First-principles data

densified a-SiO2, one Xe atom, at one cell's bottleneck, in a ring of 8 Si and 8 O atoms, centred 1.76 Å from the nearest atom of the undisturbed glass, closest contact Xe to O 2.69 Å / PBE0-D3(BJ) on r²SCAN+rVV10 geometries (remark: not checked against measurements; the glass is a bond-switching model) / energy barrier for permeation from the gas phase to the highest saddle point on the most favourable path through the glass: 3.07 eV / ETS − E_min for diffusion (TS: highest point of the easiest path through the glass, min: lowest-energy site): 3.11 eV